Simulation summary

compound, symmetry, method, net magnetization [μB/atom]
Hf2Ir2Co2SnAl, P-4m2, DFT-LDA, 0.28